At the PW91 level, Pb4STe3 [Pm-3m] (remark: doubtful: the cell and its end members may not have kept one structure) shows an energy of mixing from PbTe and PbS in the Fm-3m structure of 55.95 meV/atom.
At the SevenNet-l3i5 (machine-learned potential) level, Pb4S3Te [Pm-3m] (remark: doubtful: the cell and its end members may not have kept one structure) shows an energy of mixing from PbTe and PbS in the Fm-3m structure of 60.13 meV/atom.